Simulation summary

KIF6 (R-3) | the Bethe-Salpeter equation (on r²SCAN's bands) | binding energy of the lowest singlet exciton by the Bethe-Salpeter equation: 2.230 eV | height of the first bright exciton above the lowest singlet: 0.000 meV | total oscillator strength of the first bright exciton: 2.45 per nm³ | best-polarised oscillator strength of the first bright exciton: 3.7 per nm³ | height of the lowest singlet exciton above the lowest triplet: 1692.5 meV
RbNaP2O6 (P1) | the Bethe-Salpeter equation (on r²SCAN's bands) | binding energy of the lowest singlet exciton by the Bethe-Salpeter equation: 1.425 eV | height of the first bright exciton above the lowest singlet: 0.000 meV | total oscillator strength of the first bright exciton: 0.15 per nm³ | height of the lowest singlet exciton above the lowest triplet: 274.6 meV
benitoite-type BaTiGe₃O₉, gap: G0W0 | the Bethe-Salpeter equation (on r²SCAN's bands) | binding energy of the lowest singlet exciton by the Bethe-Salpeter equation: 1.501 eV | height of the first bright exciton above the lowest singlet: 49 meV | separation of the lowest singlet from the first that isn't dark: 49 meV | total oscillator strength of the first bright exciton: 0.39 per nm³ | best-polarised oscillator strength of the first bright exciton: 1.2 per nm³ | height of the lowest singlet exciton above the lowest triplet: 225.5 meV
magnesium metaborate (MgB₂O₄) (C2/c, #15), gap: G0W0 | the Bethe-Salpeter equation (on r²SCAN's bands) | binding energy of the lowest singlet exciton by the Bethe-Salpeter equation: 0.833 eV | height of the first bright exciton above the lowest singlet: 0.000 meV | separation of the lowest singlet from the first that isn't dark: 0.000 meV | total oscillator strength of the first bright exciton: 0.67 per nm³ | best-polarised oscillator strength of the first bright exciton: 2.0 per nm³ | height of the lowest singlet exciton above the lowest triplet: 129.5 meV
indium oxychloride (InOCl) (Pmmn, #59), gap: G0W0 | the Bethe-Salpeter equation (on r²SCAN's bands) | binding energy of the lowest singlet exciton by the Bethe-Salpeter equation: 0.462 eV | height of the first bright exciton above the lowest singlet: 0.000 meV | separation of the lowest singlet from the first that isn't dark: 0.000 meV | total oscillator strength of the first bright exciton: 0.23 per nm³ | best-polarised oscillator strength of the first bright exciton: 0.7 per nm³ | height of the lowest singlet exciton above the lowest triplet: 75.9 meV
lithium hydride (LiH) (P6₃/mmc, #194) | the Bethe-Salpeter equation (on r²SCAN's bands) | binding energy of the lowest singlet exciton by the Bethe-Salpeter equation: 0.480 eV | height of the first bright exciton above the lowest singlet: 0.000 meV | total oscillator strength of the first bright exciton: 3.89 per nm³ | best-polarised oscillator strength of the first bright exciton: 11.7 per nm³ [observed: LiH (Fm-3m): exciton binding energy 42 meV (single crystal, from 1s-2s spacing, hydrogen-like series, exciton reflection spectrum)]
C6H6N4 (P-1) | the Bethe-Salpeter equation (on r²SCAN's bands) | binding energy of the lowest singlet exciton by the Bethe-Salpeter equation: 1.456 eV | height of the first bright exciton above the lowest singlet: 0.000 meV | total oscillator strength of the first bright exciton: 5.68 per nm³ | best-polarised oscillator strength of the first bright exciton: 17.0 per nm³ | splitting between the lowest singlet and triplet excitons: 1235.4 meV
niobium dioxyfluoride (NbO₂F) (Pma2, #28) | the Bethe-Salpeter equation (on r²SCAN's bands) | binding energy of the lowest singlet exciton by the Bethe-Salpeter equation: 0.570 eV | height of the first bright exciton above the lowest singlet: 345 meV | total oscillator strength of the first bright exciton: 2.23 per nm³ | best-polarised oscillator strength of the first bright exciton: 6.7 per nm³ | height of the lowest singlet exciton above the lowest triplet: 6.6 meV
Na2Ba2TeF4 (Cmmm) | the Bethe-Salpeter equation (on r²SCAN's bands) | binding energy of the lowest singlet exciton by the Bethe-Salpeter equation: 0.763 eV | height of the first bright exciton above the lowest singlet: 0.000 meV | height of the lowest singlet exciton above the lowest triplet: 99.8 meV
PbAs₂O₆ (P-31m, #162) | the Bethe-Salpeter equation (on r²SCAN's bands) | binding energy of the lowest singlet exciton by the Bethe-Salpeter equation: 0.270 eV | height of the first bright exciton above the lowest singlet: 0.000 meV
LiTaOF₄ (P1, #1) | the Bethe-Salpeter equation (on r²SCAN's bands) | binding energy of the lowest singlet exciton by the Bethe-Salpeter equation: 2.426 eV | height of the first bright exciton above the lowest singlet: 296 meV | separation of the lowest singlet from the first that isn't dark: 57 meV | height of the lowest singlet exciton above the lowest triplet: 241.7 meV
BaHgBO₃ (C2/m, #12) | the Bethe-Salpeter equation (on r²SCAN's bands) | binding energy of the lowest singlet exciton by the Bethe-Salpeter equation: 0.685 eV | height of the first bright exciton above the lowest singlet: 0.000 meV | separation of the lowest singlet from the first that isn't dark: 0.000 meV | total oscillator strength of the first bright exciton: 1.15 per nm³ | best-polarised oscillator strength of the first bright exciton: 3.4 per nm³ | height of the lowest singlet exciton above the lowest triplet: 567.0 meV
(NO2)PF6 (C2/m) | the Bethe-Salpeter equation (on r²SCAN's bands) | binding energy of the lowest singlet exciton by the Bethe-Salpeter equation: 3.317 eV | height of the first bright exciton above the lowest singlet: 1046 meV | total oscillator strength of the first bright exciton: 0.19 per nm³ | best-polarised oscillator strength of the first bright exciton: 0.6 per nm³ | height of the lowest singlet exciton above the lowest triplet: 1453.0 meV
thallium hexafluoroarsenate (TlAsF₆) (R-3, #148), gap: G0W0 | the Bethe-Salpeter equation (on r²SCAN's bands) | binding energy of the lowest singlet exciton by the Bethe-Salpeter equation: 1.948 eV | height of the first bright exciton above the lowest singlet: 369 meV | total oscillator strength of the first bright exciton: 2.14 per nm³ | best-polarised oscillator strength of the first bright exciton: 6.4 per nm³ | height of the lowest singlet exciton above the lowest triplet: 411.4 meV
cubic CsPbF3 (Pm-3m) | the Bethe-Salpeter equation (on r²SCAN's bands) | binding energy of the lowest singlet exciton by the Bethe-Salpeter equation: 0.419 eV | height of the first bright exciton above the lowest singlet: 0.000 meV | total oscillator strength of the first bright exciton: 2.44 per nm³ | height of the lowest singlet exciton above the lowest triplet: 174.9 meV
LiLa₂O₂(PO₄) (P2/c, #13), gap: HSE06 | the Bethe-Salpeter equation (on r²SCAN's bands) | binding energy of the lowest singlet exciton by the Bethe-Salpeter equation: 1.051 eV | height of the first bright exciton above the lowest singlet: 119 meV | separation of the lowest singlet from the first that isn't dark: 119 meV | total oscillator strength of the first bright exciton: 0.28 per nm³ | best-polarised oscillator strength of the first bright exciton: 0.4 per nm³ | height of the lowest singlet exciton above the lowest triplet: 99.3 meV
CeThO₄ (P4/mmm, #123) | the Bethe-Salpeter equation (on r²SCAN's bands) | binding energy of the lowest singlet exciton by the Bethe-Salpeter equation: 0.484 eV | height of the first bright exciton above the lowest singlet: 96 meV | total oscillator strength of the first bright exciton: 0.59 per nm³ | best-polarised oscillator strength of the first bright exciton: 0.9 per nm³ | height of the lowest singlet exciton above the lowest triplet: 14.2 meV
LiOH·H₂O (C2/m, #12) | the Bethe-Salpeter equation (on r²SCAN's bands) | binding energy of the lowest singlet exciton by the Bethe-Salpeter equation: 1.388 eV | height of the first bright exciton above the lowest singlet: 0.000 meV | separation of the lowest singlet from the first that isn't dark: 0.000 meV | total oscillator strength of the first bright exciton: 2.15 per nm³ | best-polarised oscillator strength of the first bright exciton: 6.4 per nm³ | height of the lowest singlet exciton above the lowest triplet: 315.6 meV
lead tin fluoride (PbSnF₄) (R-3m, #166) | the Bethe-Salpeter equation (on r²SCAN's bands) | binding energy of the lowest singlet exciton by the Bethe-Salpeter equation: 0.610 eV | height of the first bright exciton above the lowest singlet: 0.000 meV | total oscillator strength of the first bright exciton: 3.40 per nm³ | best-polarised oscillator strength of the first bright exciton: 5.1 per nm³ | height of the lowest singlet exciton above the lowest triplet: 743.3 meV
CAS2 (CaAl₂Si₂O₈) (P-3c1, #165), gap: G0W0 | the Bethe-Salpeter equation (on r²SCAN's bands) | binding energy of the lowest singlet exciton by the Bethe-Salpeter equation: 0.911 eV | separation of the lowest singlet from the first that isn't dark: 0.000 meV | height of the lowest singlet exciton above the lowest triplet: 96.2 meV
Y2CF2 (P-3m1) | the Bethe-Salpeter equation (on r²SCAN's bands) | binding energy of the lowest singlet exciton by the Bethe-Salpeter equation: 0.277 eV | height of the first bright exciton above the lowest singlet: 7 meV | total oscillator strength of the first bright exciton: 2.91 per nm³ | height of the lowest singlet exciton above the lowest triplet: 55.5 meV
silica (SiO₂) (I-42d, #122) | the Bethe-Salpeter equation (on r²SCAN's bands) | binding energy of the lowest singlet exciton by the Bethe-Salpeter equation: 1.383 eV | height of the first bright exciton above the lowest singlet: 1085 meV [observed: SiO2 (α-quartz, P3121): exciton binding energy 0.6 eV (single crystal, approximate, absorption edge minus first exciton peak)]
fluoroperovskite cesium calcium fluoride, gap: G0W0 | the Bethe-Salpeter equation (on r²SCAN's bands) | binding energy of the lowest singlet exciton by the Bethe-Salpeter equation: 1.374 eV | height of the first bright exciton above the lowest singlet: 0.000 meV | total oscillator strength of the first bright exciton: 21.67 per nm³ | best-polarised oscillator strength of the first bright exciton: 21.7 per nm³ | height of the lowest singlet exciton above the lowest triplet: 301.3 meV
Cs₂Al[B(OH)₄](OH)₄ (P4/n, #85), gap: G0W0 | the Bethe-Salpeter equation (on r²SCAN's bands) | binding energy of the lowest singlet exciton by the Bethe-Salpeter equation: 0.945 eV | height of the first bright exciton above the lowest singlet: 137 meV | separation of the lowest singlet from the first that isn't dark: 137 meV | height of the lowest singlet exciton above the lowest triplet: 163.7 meV